Computed values

NbMo₂SSe₅ in Cm, freestanding sheet, 1 layer | r2SCAN+D3(BJ) | nearest-neighbor distance averaged over all atoms: 2.493 Å | height difference Δz between the highest and lowest atoms: 3.383 Å | a: 3.353 Å | length of lattice vector b: 17.39 Å
Mg₂Cd₄S₄TeSe in Cm | PBEsol | atomic volume: 26.1 Å³ per atom